Calculations on TaWS3Te (P3m1, No. 156) with rev-vdW-DF2 yield a ΔE_f of -0.83 eV atom⁻¹.
Calculations on Sn2SSeTe2 (P3m1, No. 156) with vdW-DF (remark: doubtful: it includes the strain energy of another functional's geometry) yield a ΔE_f of -0.07 eV atom⁻¹.
With AM05, we obtain for CSi9 (I-4) (remark: doubtful: it includes the strain energy of another functional's geometry) a ΔE_f of 0.06 eV atom⁻¹.
With WC, we obtain for GeSiCSn (P3m1, No. 156) (remark: doubtful: it includes the strain energy of another functional's geometry) a ΔE_f of 0.51 eV atom⁻¹.
Calculations on Ti4CN3 (P-3m1, No. 164) with DFT (PBEsol) yield a ΔE_f of -1.62 eV atom⁻¹.
Calculations on RuMoN2 (R-3m) with r2SCAN meta-GGA (remark: doubtful: it includes the strain energy of another functional's geometry) yield a ΔE_f of 0.27 eV atom⁻¹.
With revPBE, we obtain for PdPtCo2O4 (C2/m, No. 12) (remark: doubtful: it includes the strain energy of another functional's geometry) a ΔE_f of -0.71 eV atom⁻¹.
With r2SCAN+D3(BJ), we obtain for Sn4S7Te (P3m1, No. 156) a ΔE_f of -0.49 eV atom⁻¹.
With MACE-MPA-0 (machine-learned potential), we obtain for TaMoSe2Te2 (P3m1) (remark: doubtful: it includes the strain energy of another functional's geometry) a ΔE_f of -0.51 eV atom⁻¹.
With DFT (PBE), we obtain for Mn2GaPb2 (P4/m) a ΔE_f of 0.37 eV atom⁻¹.
Calculations on FeCoNi2 (Cmmm, No. 65) with DFT (PBE) yield a ΔE_f of -0.04 eV atom⁻¹.
Calculations on HfTa2C3 (P-3m1) with DFT-LDA (remark: doubtful: it includes the strain energy of another functional's geometry) yield a ΔE_f of -0.83 eV atom⁻¹.
With PW91, we obtain for LiNbBr6 (R-3) a ΔE_f of -1.14 eV atom⁻¹.
Experiment gives TiO2 (phase not stated) a formation enthalpy of -939.7 kJ/mol (298.15 K). Calculations on titanium(IV) oxide (P42/nmc, No. 137) with MS2 yield a ΔE_f of -3.02 eV atom⁻¹.
With DFT (PBE), we obtain for Ru3NiGe6 (P-4c2, No. 116) a ΔE_f of -0.22 eV atom⁻¹.
Calculations on In3GaN4 (Pm, No. 6) with MACE-MPA-0 (machine-learned potential) yield a ΔE_f of -0.08 eV atom⁻¹.